gaseous ZrCpBr3⁻, doublet, anion of: tribromo(cyclopentadienyl)zirconium by ωB97X-D3(BJ) => smallest Br–Zr–Cp(centroid) angle 111 deg, maximum Br–Zr–Cp_cent angle 125 deg